{"formula": "MgCdScN", "sg": "Pm", "case": "Pm configuration, 33% heteroatomic pairs", "xc": "DFT-LDA", "remark": "doubtful: it includes the strain energy of another functional's geometry", "energy relative to the P2/m order [meV/atom]": -3.442}
{"formula": "Cd₅ZnS₅Te", "sg": "P3m1", "xc": "HSE06 hybrid DFT", "energy of formation [eV/atom]": -0.70}
{"formula": "LiYbTe2", "sg": "P4/mmm", "xc": "r2SCAN meta-GGA", "volume [Å³/atom]": 27.5}
{"formula": "NbPdSi", "sg": "Pnma", "case": "-1% biaxial strain in the (001) plane", "xc": "DFT (PBEsol)", "density of states within about 0.4 eV of the Fermi level [states/eV per atom]": 0.570, "energy relative to the unstrained cell [meV/atom]": 3.200, "mean in-plane stress, positive in tension [GPa]": -3.474}
{"formula": "Cu₂UF₆", "sg": "P321", "xc": "HISS", "largest spin moment on one atom [μB]": 1.694}
{"formula": "Nb₂SiC", "sg": "P6₃/mmc", "xc": "v2-sregTM", "density of states within about 0.2 eV of the Fermi level [states/eV per atom]": 0.350}
{"formula": "CSe2", "sg": "Pa-3", "case": "at 6 GPa", "xc": "HSE06 hybrid DFT", "theoretical smallest direct gap [eV]": 2.483, "hole mass (harmonic mean over directions) [m_e]": 0.593}
{"formula": "C₅₂H₃₂N₆", "sg": "P1̄", "xc": "HSE06+D3", "longest distance from C to its first shell of neighbours [Å]": 1.478}
{"formula": "LuAgTeSe", "sg": "P2/m", "xc": "r2SCAN meta-GGA", "energy of formation [eV/atom]": -1.16}
{"formula": "barium bismuth oxide (BaBiO₃)", "sg": "Fm3̄m", "xc": "DFT (PBEsol)", "density of states within about 0.2 eV of the Fermi level [states/eV per atom]": 0.153, "energy relative to the C2/m structure [meV/atom]": 29.83}
{"formula": "MgScAlHfO₆", "sg": "R3", "xc": "r²SCAN+rVV10", "volume [Å³/atom]": 10.6}
{"formula": "ordered CsCaP₀.₅As₀.₅", "sg": "P4mm", "xc": "DFT-LDA", "theoretical smallest direct gap [eV]": 1.713}